Crystal	Space group	System	Functional	Remark	Result
TaTiRu3Co3	P4mm	-1% biaxial strain in the (001) plane	PET-OMat-S (machine-learned potential)	-	atomic volume 13.1 Å^3/atom
RhCo11	Pmm2	at 5 GPa	PET-OMat-S (machine-learned potential)	-	atomic volume 10.5 Å^3/atom
MnFe5Co	Cm	(100)-plane biaxial strain: +1%	PBE	-	longest center-to-vertex distance in the Co coordination polyhedron 2.480 Å; strain perpendicular to the (100) plane -0.624 %
ScPb2NbO6	P4/mmm	-	r2SCAN	doubtful	conduction-band effective mass 0.47 m0
CsRb2Mn2F9	P6_3/mmc	-	PBE+U	-	formation energy from the elements -2.87 eV/atom
ZrBr3	P6_3/mcm	(11-20) plane strained biaxially by +2.4%, remaining dimensions unchanged	PBE+D3(BJ)	-	computed band gap 0.00 eV
In4PAs2Sb	Cm	-	PET-OMat-S (machine-learned potential)	-	atomic volume 30.5 Å^3/atom
SnPtS4	P3m1	+1.6% biaxial strain in the (0001) plane, other dimensions held	LDA	doubtful	hole effective mass mh* harmonically averaged over directions 1.084 m0
312 MAX phase Ti3C2Ge	-	(0001)-plane biaxial strain: +0.8%	PBEsol	-	strain energy per atom 1.416 meV/atom; average in-plane normal stress (+ tensile, − compressive) 3.270 GPa
WCr3O8	Pm	-1.5% biaxial strain in the (001) plane, other dimensions held	MACE-MPA-0 (machine-learned potential)	-	strain energy per atom 4.466 meV/atom; average in-plane normal stress (+ tensile, − compressive) -4.269 GPa
Fe6PtAu	P4/mmm	+1.5% [110] uniaxial strain	PBEsol	-	a 3.730 Å; c-axis lattice parameter 7.280 Å; crystal density 11.92 g/cm3; nearest-neighbor distance averaged over all atoms 2.596 Å; minimum first-shell coordination distance d_min of Au 2.622 Å; longest center-to-vertex distance in the Au coordination polyhedron 2.654 Å
TlCrW2O8	P-3m1	-	PBE+U	-	highest spin moment of any atom 2.870 μ_B